Simulation summary

We ran SevenNet-l3i5 (machine-learned potential) on layered hexagonal scandium mononitride and found that its shear modulus (Hill average) is 53.50 GPa, its Young's modulus (Hill average) is 140.7 GPa and its Poisson's ratio (Hill average) is 0.315.
We ran DFT-PBE on Ge<sub>3</sub>Si<sub>3</sub>N<sub>8</sub> (space group R-3m) (remark: doubtful: it includes the strain energy of another functional's geometry) and found that its formation energy is -0.41 eV per atom.
We ran r2SCAN+rVV10 on Ti<sub>3</sub>Pt<sub>3</sub>GeSi<sub>2</sub> (space group P-62m) and found that its volume is 15.1 Å³ per atom.
When BiSbSe2Br2 (space group P21/m) is calculated with PBE+D3, the volume is 30.6 Å³ per atom.
We ran HSE06@PBE on Y<sub>4</sub>S<sub>5</sub>O (space group Cm) (lattice parameters set to La<sub>4</sub>S<sub>5</sub>O values) and found that its calculated smallest direct gap is 3.358 eV.
When a 2D form of In<sub>2</sub>ScSbSe<sub>2</sub>Te<sub>4</sub> is calculated with DFT-PBE, the mean distance to the nearest neighbour is 2.852 Å, the height between the outermost atoms is 7.030 Å, the lattice constant a is 4.163 Å, the lattice constant b is 7.247 Å and the mean distance from the In site to its first shell of neighbours is 2.858 Å.
When Si<sub>3</sub>C (space group P3m1) is calculated with DFT (LDA), the volume is 14.3 Å³ per atom.
When Pb<sub>4</sub>SSe<sub>2</sub>Te (space group Cm) (-1.5% isotropic strain within the (100) plane) is calculated with DFT-PBEsol, the lattice constant a is 14.62 Å, the lattice constant b is 4.275 Å, the lattice constant c is 7.392 Å, the density is 8.358 g/cm³, the mean distance to the nearest neighbour is 3.004 Å and the shortest distance from Se to its first shell of neighbours is 3.022 Å.